{"formula": "W₃MnCo₄P₄", "sg": "Pm", "case": "+1.6% biaxial strain in the (010) plane", "xc": "MACE-MPA-0 (machine-learned potential)", "V/N [Å³ per atom]": 11.9}
{"formula": "RbC₈", "sg": "Fddd", "case": "-1.2% uniaxial strain along [010]", "xc": "r2SCAN meta-GGA", "V/N [Å³ per atom]": 13.2}